At the r2SCAN+rVV10 level, a surface W atom (bonded to 10 W, and to N of the adsorbate; level with the adsorbate-free surface's top heavy atom; one of 4 alike) beside reacted NO (split into N (on W) and O (on W)) on clean W(110) surface (surface concentration Γ = 0.88 nm⁻²) (remark: other products may be lower) shows a shortest bond length W-W of 2.70 Å, a longest bond length W-W of 3.20 Å and a bond length W-N (to the adsorbate) of 1.95 Å.